Computed values

Compound & Symmetry & Case & Method & Remark & Result & expt. \\
\hline
fluorine-passivated α-Al2O3(0001) with 15.3 fluorine atoms per nm² & - & reaction Al* + 3 F* + 2 CH3SH(g) → Al vacancy + AlF(SCH3)2(g) + 2 HF(g) at a top Al atom (originally bonded to 3 O and 3 F), periodic surface cell, 1.37 nm² in area & rev-vdW-DF2//r2SCAN+rVV10 & r2SCAN+rVV10 missed its lab check on which materials etch & ΔE_rxn per atom removed (overall reaction) 5.46 eV & - \\
1,3-CHD* → cyclo[CH2CHCHCHCHCH]* + H* on the Cu(111) surface & - & chd: 1,3-cyclohexadiene & r2SCAN+rVV10//rev-vdW-DF2 & not checked against measurements & reaction energy with each species adsorbed separately -0.22 eV & - \\
m-zirconium(IV) oxide & - & silicon–germanium complex (Si_Zr–Ge_Zr), charge +1, spin 1/2, about C1 symmetry, nucleus: Zr with 7 O at 2.04 to 2.27 Å, 2.25 Å from the atom with the most spin & HSE & the sign means little, as η is near 1 & e²qQ/h (⁹¹Zr) 19.9 MHz; asymmetry parameter η 0.96 & - \\
reaction BC* → B* + C* on Al/Co-terminated CoAl(110) & - & - & r2SCAN+rVV10//rev-vdW-DF2 & not checked against measurements; the slab's lower magnetic state isn't used & reaction energy with each species adsorbed separately -0.92 eV & - \\
HfZrO4 & Cmmm & Se on O's site, on the 4j site with 2 Hf + 1 Zr neighbours at a mean 2.10 Å & r2SCAN with HSE06 band edges & the host's gap may be too narrow & ε(+4/0) − E_v 2.02 eV; E_c − ε(+4/0) 3.28 eV & - \\
Si(110) covered with hydrogen except at the reacting site & - & band of the rock of GeH3 bonded to Si (mixed with the motion of the slab's own bonds; 4 modes per cell) at the reacting site after the step Ge2H6(g) → GeH3* + GeH3* (at two top atoms that face each other across a trough (bare Si and bare Si)), computational cell 1.3 nm² in area & r2SCAN+rVV10 & not checked against measurements; the product may have lower forms; less sure, as it couples to atoms that were held & IR intensity per cell with the field normal to the surface 1.6 km/mol & - \\
(Be, Zr) co-doped layered hexagonal AlN with 4.17% Be and 4.17% Zr on the cation sites, layers held flat & - & fully relaxed Al44Be2Zr2N48 supercell, one special quasi-random structure & r²SCAN & not checked against measurements & total energy difference with respect to the wurtzite phase 211.1 meV per formula unit & - \\
Au(111) slab, initially bare, with Cl surface coverage of 6.9 atoms per square nanometre & - & removal of one surface atom as AuCl(g), periodic surface cell, 0.87 nm² in area & rev-vdW-DF2//r2SCAN+rVV10 & not checked against measurements; a rebuilt layer, which a real surface needn't reach; an upper bound & lowest removal energy found among the sites, with any ligands supplied by the surface 2.66 eV & - \\
RhAl & Pm-3m & Mg migration by the vacancy mechanism, on Rh's site, paired with a vacancy of Rh, rich limits set by the pure elements or spontaneous vacancies, ignoring other compounds & RPBE on r2SCAN geometries & the same calculation in r2SCAN missed its lab check; an upper bound; diffusion in real samples may be far faster & E_a for diffusion, equilibrium c_v, Rh-rich 4.72 eV; E_a for diffusion, equilibrium c_v, Al-rich 3.13 eV & - \\
amorphous oxide with a metal composition of In:Ga:Zn = 5:1:3 & - & In atom (bonded to 5 O; 2.87 Å from the defect) at an O vacancy holding two H (charge 0; as two H on metals; the missing O was bonded to 2 In, 1 Ga and 1 Zn; nearest metals Zn at 2.1 Å, Ga at 2.1 Å, In at 2.2 Å, In at 2.3 Å and In at 3.4 Å) & r²SCAN & such values missed their lab check, which had only other elements; a learned potential made the glass; the sign means little, as η is near 1 & QCC C_Q for In-115 -222 MHz; electric field gradient asymmetry parameter 0.98 & - \\
(101) surface of α-cristobalite SiO2 with a single-silanol density of 4.9 nm⁻² & - & etch step (*O)2SiF2 + HCl(g) + NH3(g) → (*O)SiClF2 + *OH + NH3(g) (HCl breaking the Si-O back bond, with NH3 as the proton's relay; once the site has reacted with 1 HF), simulation box with 1.63 nm² in-plane area & transition-state theory on HSE06-D3(BJ)//r2SCAN+rVV10 & r2SCAN+rVV10 missed its lab check on barriers; a higher saddle may lie on the way; a proton is already shared or passed in the adsorbed state; the products lie above the transition state; the saddle covers only a later part of the step & log₁₀[k(25 °C)/s⁻¹] for reaction from the adsorbed complex -10.4; log₁₀[k(250 °C)/s⁻¹] for reaction from the adsorbed complex -0.5; log₁₀[k(600 °C)/s⁻¹] for reaction from the adsorbed complex 4.7 & - \\
cubic diamond (carbon) & - & substitutional zirconium atom (Zr_C), charge -1, spin 1/2, about D2d symmetry, nucleus: C with 4 C at 1.49 to 1.57 Å, 2.58 Å from the atom with the most spin, mean of 4 alike & HSE & - & A(¹³C) principal value (smallest in magnitude) -0.99 MHz; middle principal component of the carbon-13 HFC tensor (ordered by magnitude) -2.36 MHz; largest-magnitude principal component of the carbon-13 HFC tensor -3.30 MHz; core contribution to A_iso(¹³C) -0.10 MHz & - \\
reaction of IrF6 with CH3CH2OH to form Ir(CH3CH2O)F5 and HF in the gas phase & - & - & r2SCAN-D4//ωB97X-D3(BJ) & the same calculation in ωB97M-V missed its lab check on activation energies; strong spin-orbit coupling is left out & 298 K activation enthalpy along the spin-quartet route from the free reactants 119.5 kJ/mol & - \\
monoclinic tungstia & P21/c, No. 14 & scandium substitutional on tungsten (Sc_W) & DD-RSH-CAM & this charge state isn't settled & shortest Sc–O separation, defect charge +3 1.86 Å; Sc displacement from the ideal lattice site, charge state +3 0.74 Å; shortest Sc–O separation, defect charge +2 1.89 Å; Sc displacement from the ideal lattice site, charge state +2 0.75 Å; shortest Sc–O separation, defect charge +1 1.93 Å; Sc displacement from the ideal lattice site, charge state +1 0.56 Å & - \\
bare Ir(111) & - & band of the bend of CH bonded to two C and Ru (mixed with the C-C stretch of CH bonded to two C and Ru; twist of CH2 bonded to two C; the 2nd highest in wavenumber of 5 such; 4 modes per cell) at the reacting site after the step Ru(EtCp)2 → C14H17Ru* + H* (Ru(EtCp)2 dissociates at a C-H bond of an ethyl's CH3), 1.0 nm² cell & r2SCAN+rVV10 & the product may have lower forms & assigned motion's contribution to the vibrational band 44 % & - \\
orthorhombic (oIII, Pca2_1) ZrO2 with 3.12% of its oxygen sites left vacant without charge compensation & - & biaxially strained (+2%) (001) film, Zr32O62 cell, single-domain reversal with the polar and non-polar spacer layers swapping roles & r²SCAN & not checked against measurements; an electronic state is unsure & energy difference between the reversed and initial states at fixed dopant positions 17.5 meV per formula unit; P_s along c (ΔP/2) 44.1 μC/cm2 & - \\
otherwise adsorbate-free InP(110) surface & - & reaction In(CH3)2* → InCH3* + CH3* (decomposition of an adsorbed fragment; the group's CH3 moves to a surface In atom that is bonded to its site, and its In atom bonds to a surface In atom that is bonded to its site) at two bonded surface atoms (In-CH3 and P-In(CH3)2), slab model with a 1.47 nm² lateral cell & r2SCAN+rVV10 & this method missed its lab check on barriers; the surface rearranged as it relaxed & ΔE‡ (from the start of the path) 0.60 eV; reverse activation barrier E_a(rev) 0.52 eV & - \\
beta-Ga2O3 & C2/m & Cd on Ga's site, in its lowest form at each charge & HSE & the supercell may bias an open shell's anisotropy; not checked against measurements & change in defect formation energy at -1.5% volumetric strain under hydrostatic deformation, charge state 0 167 meV; change in defect formation energy at +1.5% volumetric strain under hydrostatic deformation, charge state 0 -168 meV; ΔE_form (-2% biaxial strain, (001) plane, q = 0) 315 meV; ΔE_form (+2% biaxial strain, (001) plane, q = 0) -353 meV; ΔE^f (q = 0, σ ∥ [100], ε = -1%) 36 meV; ΔE^f (q = 0, σ ∥ [100], ε = +1%) -44 meV & - \\
cubic titanium(III) nitride & Fm-3m, No. 225 & A step, running along a close-packed direction and exposing a square microfacet, on Ti-terminated (111) terraces, single-layer unreconstructed step on the (112) vicinal, terrace width 6.9 Å, second most stable termination in PBEsol at mid-range chemical potentials, lowest-CN site Ti (CN = 3), ΔN_N = +0.33 per period relative to the stoichiometric crystal and terraces & LDA on rescaled PBEsol geometries & the same calculation in r2SCAN+rVV10 missed its lab check; the unreconstructed terrace may be unstable against steps & step-edge formation energy per repeat (Δμ at the centre of the window between the elemental limits) -424 meV; ledge energy per unit length at the centre of the chemical potential window set by the pure elements -143.2 meV/Å; step energy per repeat unit under Ti-rich conditions (Δμ_Ti = 0 relative to elemental Ti) 303 meV; step energy per repeat unit under N-rich conditions (Δμ_N = 0 relative to elemental N) -1150 meV & - \\
tetragonal TiTaN2 & I41/amd, No. 141 & zinc substitutional on tantalum (Zn_Ta), ordered alloy & RPBE on r2SCAN geometries & not checked against measurements & heat of solution of zinc (references: bulk Zn and bulk Ta) 2.02 eV & - \\
Y,H-codoped polar orthorhombic HfO2 (Pca2₁) with Y on 6.25% of cation sites and H on 3.12% of anion sites & - & fully relaxed, one Hf30Y2O62H2 SQS, lowest unconstrained polarization switching pathway found for 32 f.u. & GGA-PBEsol & not checked against measurements & energy barrier for polarization reversal 46.2 meV per formula unit & - \\
amorphous indium-zinc oxide (1:2 In:Zn) & - & In atom (neighbours O at 2.09, 2.13, 2.20, 2.25, 2.27 and 2.32 Å; nearest metal Zn at 2.95 Å), pristine, quenched model 5 & r²SCAN & not checked against measurements; a learned potential made the glass & In 1s binding energy shift in the initial-state approximation, relative to the In mean in the pristine film -0.19 eV & - \\
the gas-phase ligand exchange Nb(CH3O)5 + SiH3N(CH3)2 → Nb(N(CH3)2)(CH3O)4 + SiH3OCH3 & - & - & PBE0-D3(BJ)//ωB97X-D3(BJ) & not checked against measurements & ΔH_rxn at 298 K 7.4 kJ/mol & - \\
extra Ti atom in OSG (SiCOH) in which one quarter of the bridges are CH2 & - & charge state +3, E_F at midgap, averaged over the lowest-energy site of each cell & DD-PBE0 on r2SCAN geometries & not checked against measurements; the glass is a bond-switching model & solution energy relative to a free Ti atom 0.62 eV & - \\
zinc-blende ZnSe & - & phosphorus substitutional on selenium (P_Se), total spin moment of 1 μB in the 0 charge state and 0 μB in the -1 charge state & HISS & this method missed its lab check & ε(0/-1) − E_v 0.53 eV; E_c − ε(0/-1) 2.33 eV & ZnSe (F-43m): defect level above the valence band 0.68 eV (for P, acceptor), defect level above the valence band 500 meV (for P, acceptor, deeper of two levels) \\
solution-phase equilibrium [Y(C6H6O7)(H2O)5]⁺ ⇄ [Y(C6H5O7)(H2O)5] + H⁺ (solvent: water) & - & ligand, in any protonation state: citrate & ωB97M-V/SMD//B3LYP-D4 with no outer waters and a literature proton hydration energy & this method missed its lab check; the method's mean absolute error on like measurements is 4.1 log units & dissociation constant (pKa, 25 °C) 1.6; standard-state reaction Gibbs free energy (25 °C) 9.4 kJ/mol & - \\
Ruddlesden-Popper Sr4Ti3O10 with 2 Sn for Ti in 2 formula units & - & lowest arrangement found, stress-free, space group Cmce, the ideal Ruddlesden-Popper cell's axes a ≤ b & r2SCAN+rVV10 & this method missed its lab check; the Ruddlesden-Popper cell can't hold tilts that may lower it; functionals give different space groups & soft-mode frequency along the a axis 77 1/cm; frequency of the soft mode polarized along b 77 1/cm; soft-mode wavenumber along c 183 1/cm; fractional soft-mode contribution to ε_ion along a 0.22; fraction of the b-axis ionic permittivity due to the soft mode 0.22; Δε_soft/ε_ion along c 0.17 & - \\
rearranged form of amorphous InGaZnO4 with OH, then modified (added HCl: 3.4 per nm²) & - & recoil ejection of Cl from the surface, kick along the outward normal to the Cl atom, which has 1 Cl-Zn bond to the surface and is outermost, 1.16 nm² cell at 0 K & r²SCAN & not checked against measurements; a learned potential made the glass & energy required to fully detach neutral Cl without re-optimisation of any atomic positions 4.54 eV & - \\
gaseous PH2(SiH3) & - & name: (silyl)phosphine & binary-encounter-Bethe (BEB) theory on G0W0 levels//ωB97X-D3(BJ) & not checked against measurements & total electron ionization cross section at 100 eV 8.57 Å²; total electron ionization cross section at 200 eV 6.26 Å²; total electron ionization cross section at 500 eV 3.43 Å²; total electron ionization cross section at 1000 eV 2.02 Å² & - \\
hydrogen-terminated Ge(001)-2×1 surface, in-plane strain −1.5% (positive = tensile) & - & reaction H* + H* → H2(g) (recombinative desorption) at neighbouring atoms of two dimers in one row (Ge-H and Ge-H), slab model with a 2.48 nm² lateral cell & rev-vdW-DF2//r2SCAN+rVV10 & r2SCAN+rVV10 missed its lab check on barriers & E_act 1.26 eV; reverse reaction barrier relative to the adsorbed product state -0.05 eV; overall energy barrier including desorption (largest rise from any state to a later one) 1.31 eV & - \\
the reaction SiCH3* → CH3* + Si* on Si-terminated NbSi2(10-12) precovered with 9.8 C per nm² & - & 1.53 nm² cell & harmonic transition-state theory on r2SCAN+rVV10//rev-vdW-DF2 & the same calculation in rev-vdW-DF2 missed its lab check on clean surfaces' barriers; the surface itself rearranges; the layer rearranges into a lower form than its reference; the layer has a lower arrangement that the search missed; counts from the reactant's rearranged layer; the top may be too high, as its layer is in a higher form than the reactant's; the search may have missed a lower arrangement of the layer; may include a further rebuilding of the surface; the layer is metastable & log10 of the forward rate coefficient in s⁻¹ at 200 °C -6.6; log10 of the forward rate coefficient in s⁻¹ at 300 °C -3.2; log10 of the forward rate coefficient in s⁻¹ at 400 °C -0.9 & - \\
pristine (110) surface of rutile TiO2 & - & ordered monolayer of the carboxylic acid C5H10O2 (R-COOH → RCOO* + H*, R = butyl, H* on a surface anion), areal density 2.61 nm⁻², 1-molecule supercell & rev-vdW-DF2 & this kind of calculation missed its lab check; sensitive to the slab's thickness & height of the monolayer's topmost atom above that of the uncoated surface, excluding hydrogen atoms 3.1 Å & - \\